First-principles data

Crystal  Space group  Method  Result
Ga4SnO7  Pmn2_1  r2SCAN meta-GGA  highest phonon frequency ω_max 839 1/cm; highest LO phonon frequency at Γ 839 1/cm; ⟨ω_ph⟩ 361 1/cm; Debye temp. (from avg. phonon frequency) 693 K; largest frequency gap in the phonon band structure 133 1/cm; zero-point vibrational energy (ZPVE) 67.2 meV atom⁻¹
LiBa2AlS4  P21/m  r²SCAN+rVV10  highest phonon frequency ω_max 506 1/cm; highest LO phonon frequency at Γ 506 1/cm; ⟨ω_ph⟩ 211 1/cm; Debye temp. (from avg. phonon frequency) 405 K; largest frequency gap in the phonon band structure 11 1/cm; zero-point vibrational energy (ZPVE) 39.2 meV atom⁻¹
TiCuGe  Pnma  r2SCAN meta-GGA  highest phonon frequency ω_max 289 1/cm; ⟨ω_ph⟩ 191 1/cm; Debye temp. (from avg. phonon frequency) 367 K; largest frequency gap in the phonon band structure 0 1/cm; zero-point vibrational energy (ZPVE) 35.5 meV atom⁻¹; c_v at 298 K 0.376 J/(g K)
Ca(N3)2·2H2O  P2_1/c  r²SCAN+rVV10  highest phonon frequency ω_max 3361 1/cm; highest LO phonon frequency at Γ 3361 1/cm; ⟨ω_ph⟩ 887 1/cm; Debye temp. (from avg. phonon frequency) 1701 K; largest frequency gap in the phonon band structure 803 1/cm; zero-point vibrational energy (ZPVE) 164.9 meV atom⁻¹